Simulation summary

Mg₂Cd₃HgTe₆ (P3m1, no. 156), neutral cadmium vacancy (VCd) (site 1 of 3), 36-atom supercell, referenced to the pure elements / BEEF-vdW / ΔEf: 2.46 eV
Sr2Ag4Zn3In (P-4m2), neutral Zn-on-Ag antisite (site 2 of 3), 30-atom cell, from the pure elements / SevenNet-l3i5 (machine-learned potential) / ΔEf: 0.03 eV
Zr₃Ir₂RhAl₃ (P31m, no. 157), neutral iridium vacancy (VIr), 27-atom supercell, referenced to the pure elements / TM (remark: doubtful: it includes the strain energy of another functional's geometry) / ΔEf: 2.65 eV
ZrTi₂SnS₈ (P3m1, no. 156), neutral titanium vacancy (VTi) (site 2 of 2), 36-atom supercell, referenced to the pure elements / MACE-MPA-0 (machine-learned potential) (remark: doubtful: it includes the strain energy of another functional's geometry) / ΔEf: 4.68 eV
MgHg3ZnTe5 (Cm), neutral Hg vacancy (site 1 of 3), 30-atom cell, from the pure elements / GGA-PBEsol / ΔEf: 1.47 eV
TaNi₆Zn (P4/mmm, no. 123), neutral nickel vacancy (VNi) (next to 8 Ni, 2 Ta and 2 Zn), 32-atom supercell, referenced to the pure elements / MACE-MPA-0 (machine-learned potential) / ΔEf: 1.69 eV
Cd₄Hg₂S₅Te (C222, no. 21), neutral cadmium vacancy (VCd), 24-atom supercell, referenced to the pure elements / GGA-PBEsol / ΔEf: 3.16 eV
ZnPSeS₂, neutral selenium-on-phosphorus antisite (SeP) in a sheet, 30-atom supercell, referenced to the pure elements / GGA-PBEsol (remark: doubtful: the cell, or its vacuum, may be too small for this result) / ΔEf: 1.88 eV
Sc₂Pt₄AlGe (Amm2, no. 38), neutral aluminum-on-platinum antisite (AlPt) (next to 2 Al, 1 Ge, 4 Pt and 4 Sc), 24-atom supercell, referenced to the pure elements / rSCAN (remark: doubtful: it includes the strain energy of another functional's geometry) / ΔEf: 1.04 eV
MgB₂S₄ (I4/m, no. 87), neutral boron vacancy (VB), 56-atom supercell, referenced to the pure elements / SevenNet-l3i5 (machine-learned potential) / ΔEf: 0.53 eV
In₃Ga₅P₇As (Cm, no. 8), neutral phosphorus vacancy (VP) (site 4 of 7), 32-atom supercell, referenced to the pure elements / DFT-LDA (remark: doubtful: it includes the strain energy of another functional's geometry) / ΔEf: 3.04 eV
Mg₂Cd₂Zn₃O₇ (R3m, no. 160), neutral zinc-on-magnesium antisite (ZnMg) (site 2 of 2), 42-atom supercell, referenced to the pure elements / HSE (remark: doubtful: it includes the strain energy of another functional's geometry) / ΔEf: 2.29 eV
Ga2AlSb3 (Cm), neutral Sb vacancy (next to 2 Al and 2 Ga), 36-atom cell, from the pure elements / SevenNet-0 (machine-learned potential) / ΔEf: 2.32 eV
Ti₉ZnIn₂ (P4/mmm, no. 123), neutral oxygen at an interstitial site (Oᵢ), 24-atom supercell, referenced to the pure elements / GGA-PBEsol / ΔEf: -5.80 eV
La3AuAl3 (C2/m), neutral La vacancy (next to 6 Al, 2 Au and 3 La), 42-atom cell, from the pure elements / r²SCAN (remark: doubtful: it includes the strain energy of another functional's geometry) / ΔEf: 1.91 eV
Y₃Pt₄Ge₄ (C2/m, no. 12), neutral yttrium interstitial (Yᵢ), 33-atom supercell, referenced to the pure elements / rev-vdW-DF2 (remark: doubtful: it includes the strain energy of another functional's geometry) / ΔEf: 2.40 eV
PbCdSnTe3 (P1), neutral Pb-on-Te antisite (next to 3 Cd, 2 Pb and 1 Sn), 36-atom cell, from the pure elements / r²SCAN (remark: doubtful: it includes the strain energy of another functional's geometry) / ΔEf: 1.74 eV
La₂Pt₃InGe₄ (P4̄m2, no. 115), neutral germanium vacancy (VGe) (site 1 of 3), 30-atom supercell, referenced to the pure elements / GGA-PBEsol / ΔEf: 1.82 eV
InGaPSb (Pmm2, no. 25), neutral gallium vacancy (VGa) (next to 2 P and 2 Sb), 32-atom supercell, referenced to the pure elements / GGA-PBEsol (remark: doubtful) / ΔEf: 2.02 eV
SrI₄ (P1̄, no. 2), neutral strontium vacancy (VSr), 30-atom simulation cell, Sr-rich chemical potentials / HSE (remark: doubtful: it includes the strain energy of another functional's geometry) / ΔEf: 7.41 eV
Ca₈Sb₅Te (I4̄, no. 82), neutral antimony vacancy (VSb) (site 2 of 2), 28-atom supercell, referenced to the pure elements / r²SCAN / ΔEf: 1.78 eV
Sc5CuZn4 (P4/mmm), neutral Sc vacancy (site 1 of 3), 40-atom cell, from the pure elements / r²SCAN / ΔEf: 2.19 eV
VNi₂Al (P4/mmm, no. 123), neutral aluminum-on-nickel antisite (Al_Ni), 32-atom supercell, referenced to the pure elements / PET-OMat-S (machine-learned potential) / ΔEf: 0.73 eV
Mg₁₄NbBi (P6̄m2, no. 187), neutral magnesium vacancy (VMg) (next to 12 Mg), 48-atom supercell, referenced to the pure elements / DFT-LDA (remark: doubtful: it includes the strain energy of another functional's geometry) / ΔEf: 0.62 eV
Ga3AlP3Sb (Amm2), neutral Al-on-P antisite (next to 4 Ga), 32-atom cell, from the pure elements / r²SCAN / ΔEf: 2.44 eV
ZrCu₄Al₈ (Immm, no. 71), neutral aluminum vacancy (VAl) (14-fold site), 26-atom supercell, referenced to the pure elements / GGA-PBEsol / ΔEf: 0.74 eV
Ga₂PbBr₆ (R3, no. 146), neutral copper at an interstitial site (Cuᵢ), 36-atom supercell, referenced to the pure elements / r²SCAN-L (remark: doubtful: it includes the strain energy of another functional's geometry) / ΔEf: 2.33 eV
VB₂F₈ (C2/m, no. 12), neutral boron vacancy (Vac_B), 33-atom supercell, referenced to the pure elements / rVV10 / ΔEf: 1.57 eV
Ti₄TaNb₃C₈ (C2/m, no. 12), neutral niobium vacancy (VNb) (site 1 of 2), 48-atom supercell, referenced to the pure elements / optB88-vdW (remark: doubtful: it includes the strain energy of another functional's geometry) / ΔEf: 5.67 eV
MgScPdNi (F4̄3m, no. 216), neutral scandium-on-magnesium antisite (ScMg), 32-atom supercell, referenced to the pure elements / r²SCAN / ΔEf: -0.46 eV
BaTl₂Cr₂O₈ (R3̄m, no. 166), neutral thallium-on-chromium antisite (TlCr), 26-atom supercell, referenced to the pure elements / HSE (remark: doubtful: it includes the strain energy of another functional's geometry) / ΔEf: 10.58 eV
KIBr₂ (R3̄m, no. 166), neutral iodine-on-bromine antisite (IBr), 28-atom supercell, referenced to the pure elements / BLYP (remark: doubtful: it includes the strain energy of another functional's geometry) / ΔEf: 0.46 eV